Calculated properties

DLPNO-CCSD(T)/CBS//B3LYP-D4 plus ωB97M-V/SMD solvation gives the aqueous oxidation of the Si-H bond of Si(OH)3-H by H2O2 with F⁻ (3 further explicit waters, etchant at 1 mol/L, its parts already together, multistep oxidation) (remark: this method missed its lab check; the change with temperature is unreliable) a base-10 logarithm of the per-bond Eyring rate in s⁻¹ at 80 °C and a pre-associated etchant concentration of 1 mol L⁻¹ of -2.0.
LC-ωPBE-D3(BJ)/SMD//B3LYP-D4 gives the aqueous cleavage of the W-O bond of WO2(OH)-OWO2OH (a cluster model of WO3) by F⁻ (4 further explicit waters, etchant at 1 mol/L, a path on which the metal first binds the new group) (remark: this method missed its lab check; the change with temperature is unreliable; the metal has fewer neighbors than in many solids, so may react far more easily than its film; the metal may hold too few waters; ωB97M-V's barriers on metals are below measured ones; forms with a further bridge, which can be much lower, were left out) a base-10 logarithm of the per-bond Eyring rate in s⁻¹ at 80 °C and an etchant concentration of 1 mol L⁻¹ of 7.0.
ωB97M-V/C-PCM//B3LYP-D4 predicts that the aqueous cleavage of the Si-O bond of Si-OH at a corner of the cage Si4O6, whose other corners bear H (a cluster model of SiO2) by HF2⁻ (1 M etchant, 3 more waters treated explicitly, associative channel) (remark: this method missed its lab check; the change with temperature is unreliable) has a base-10 logarithm of the per-bond Eyring rate in s⁻¹ at 80 °C and an etchant concentration of 1 mol L⁻¹ of 5.7.
ωB97M-V/C-PCM//B3LYP-D4 predicts that the aqueous cleavage of the Si-N bond of Si(NH2)3-NHBH2 (a cluster model of SiBN) by HF2⁻ (3 further explicit waters, etchant at 1 mol/L, associative path) (remark: this method missed its lab check; the change with temperature is unreliable; probably overstates the barrier, as another protonated group would leave first; ωB97M-V's Si-N barriers are far below those from measured etch rates) has a base-10 logarithm of the per-bond Eyring rate in s⁻¹ at 80 °C and an etchant concentration of 1 mol L⁻¹ of 0.0.
PBE0-D3(BJ)/SMD//B3LYP-D4 gives Si–Ge scission in SiGe by F⁻(aq) with NH₄⁺(aq) (cluster model: Si(OH)₃-GeH₃) (reactants plus 3 explicit H2O, preformed etchant complex conc. 1 M, associative mechanism) (remark: this method missed its lab check; the change with temperature is unreliable; ωB97M-V's barriers for Ge and SiGe are far above those from measured etch rates) a base-10 logarithm of the per-bond Eyring rate in s⁻¹ at 80 °C and a pre-associated etchant concentration of 1 mol L⁻¹ of 5.6.
ωB97M-V/C-PCM//B3LYP-D4 predicts that Si–Ge bond cleavage in SiF₃-Ge(GeH₃)₃ (a cluster model of SiGe) by HF in aqueous solution (1 M etchant, 3 more waters treated explicitly, associative channel) (remark: this method missed its lab check; the change with temperature is unreliable; B3LYP-D4 and ωB97M-V disagree, so the saddle may be misplaced; a lower path may exist; ωB97M-V's barriers for Ge and SiGe are far above those from measured etch rates) has a base-10 logarithm of the per-bond Eyring rate in s⁻¹ at 80 °C and an etchant concentration of 1 mol L⁻¹ of -0.6.
r2SCAN-D4/SMD//B3LYP-D4 predicts that the aqueous oxidation of the Ge-Ge bond of Ge(OGeH3)3-GeH3 (a cluster model of germanium under its native oxide) by HO2⁻ (multistep oxidation in 1 M etchant with 3 extra explicit solvent waters) (remark: this method missed its lab check; the change with temperature is unreliable; ωB97M-V's barriers for Ge and SiGe are far above those from measured etch rates) has a base-10 logarithm of the per-bond Eyring rate in s⁻¹ at 80 °C and an etchant concentration of 1 mol L⁻¹ of 7.8.
PBE0-D3(BJ)/SMD//B3LYP-D4 predicts that OH⁻-mediated Al–N bond scission in the AlN model cluster AlCl₂(H₂O)-NHAl(OH)₂(H₂O) in water (reactants plus 3 explicit H2O, etchant conc. 1 M, hydrolysis route) (remark: this method missed its lab check; the change with temperature is unreliable; the metal has fewer neighbors than in many solids, so may react far more easily than its film; the metal may hold too few waters; ωB97M-V's barriers on metals are below measured ones; forms with a further bridge, which can be much lower, were left out) has a base-10 logarithm of the per-bond Eyring rate in s⁻¹ at 80 °C and an etchant concentration of 1 mol L⁻¹ of 7.4.
ωB97M-V/C-PCM//B3LYP-D4 predicts that NH₃-promoted aqueous Ge-Ge hydrolysis in germanium modeled as the GeH₂(OH)-GeH₃ cluster (1 M etchant, 3 more waters treated explicitly, associative channel) (remark: this method missed its lab check; the change with temperature is unreliable; ωB97M-V's barriers for Ge and SiGe are far above those from measured etch rates) has a base-10 logarithm of the per-bond Eyring rate in s⁻¹ at 80 °C and an etchant concentration of 1 mol L⁻¹ of -5.7.
PBE0-D3(BJ)/SMD//B3LYP-D4 gives the aqueous cleavage of the Zr-O bond of Zr(OH)2F-OZr(OH)3 (a cluster model of ZrO2) by HF (3 further explicit waters, etchant at 1 mol/L, a path on which the metal first binds the new group) (remark: this method missed its lab check; the change with temperature is unreliable; the metal has fewer neighbors than in many solids, so may react far more easily than its film; the metal may hold too few waters; ωB97M-V's barriers on metals are below measured ones; forms with a further bridge, which can be much lower, were left out) a base-10 logarithm of the per-bond Eyring rate in s⁻¹ at 80 °C and an etchant concentration of 1 mol L⁻¹ of 6.2.
r2SCAN-D4/SMD//B3LYP-D4 gives the aqueous cleavage of the B-O bond of B(OH)2-OSi(OH)3 (a cluster model of borosilicate glass) by HF2⁻ (6 further explicit waters, etchant at 1 mol/L, associative path) (remark: this method missed its lab check; the change with temperature is unreliable) a base-10 logarithm of the per-bond Eyring rate in s⁻¹ at 80 °C and an etchant concentration of 1 mol L⁻¹ of 7.6.
LC-ωPBE-D3(BJ)/SMD//B3LYP-D4 predicts that the oxidation by H₂O₂(aq) combined with F⁻ of the germanium-silicon bond in the Ge(OH)₃-SiH₃ cluster used to model SiGe (multi-step oxidation pathway, 3 extra explicit waters, 1 mol L⁻¹ pre-associated etchant) (remark: this method missed its lab check; the change with temperature is unreliable; B3LYP-D4 and ωB97M-V disagree, so the saddle may be misplaced; ωB97M-V's barriers for Ge and SiGe are far above those from measured etch rates) has a base-10 logarithm of the per-bond Eyring rate in s⁻¹ at 80 °C and a pre-associated etchant concentration of 1 mol L⁻¹ of -2.1.
PBE0-D3(BJ)/SMD//B3LYP-D4 gives the aqueous cleavage of the Hf-N bond of HfF3-NH2 (a cluster model of the oxidised surface of a nitride of Hf) by H2O2 (keeping its O-O bond) (3 further explicit waters, etchant at 1 mol/L, a path on which the metal first binds the new group) (remark: this method missed its lab check; the change with temperature is unreliable; the metal has fewer neighbors than in many solids, so may react far more easily than its film; the metal may hold too few waters; ωB97M-V's barriers on metals are below measured ones) a base-10 logarithm of the per-bond Eyring rate in s⁻¹ at 80 °C and an etchant concentration of 1 mol L⁻¹ of 5.1.
ωB97M-V/C-PCM//B3LYP-D4 predicts that the aqueous-phase hydrolysis of the Si-O linkage by H₃O⁺ in the Si(OSiH₃)(OH)₂-OSiH₃ cluster representing SiO₂ (no additional explicit H2O molecules, 1 mol/L etchant, associative route) (remark: this method missed its lab check; the change with temperature is unreliable; with so few waters the barrier may be far off) has a base-10 logarithm of the per-bond Eyring rate in s⁻¹ at 80 °C and an etchant concentration of 1 mol L⁻¹ of 4.2 and a base-10 logarithm of the per-bond Eyring rate in s⁻¹ at 160 °C and an etchant concentration of 1 mol L⁻¹ of 5.1.
LC-ωPBE-D3(BJ)/SMD//B3LYP-D4 predicts that Si-O scission by OH⁻(aq) in Si(CH₂Cl)(CH₃)₂-OSiH₃ (silylated oxide/low-k cluster model) (1 M etchant, 3 more waters treated explicitly, associative channel) (remark: this method missed its lab check; the change with temperature is unreliable) has a base-10 logarithm of the per-bond Eyring rate in s⁻¹ at 80 °C and an etchant concentration of 1 mol L⁻¹ of 0.3.
PBE0-D3(BJ)/SMD//B3LYP-D4 predicts that the aqueous cleavage of the Ge-Ge bond of GeH3-GeH3 (a cluster model of germanium) by water (helped by NH3) (direct mechanism with no adduct intermediate, 3 additional explicit waters, etchant concentration 1 mol/L) (remark: this method missed its lab check; the change with temperature is unreliable; ωB97M-V's barriers for Ge and SiGe are far above those from measured etch rates) has a base-10 logarithm of the per-bond Eyring rate in s⁻¹ at 80 °C and an etchant concentration of 1 mol L⁻¹ of -7.5.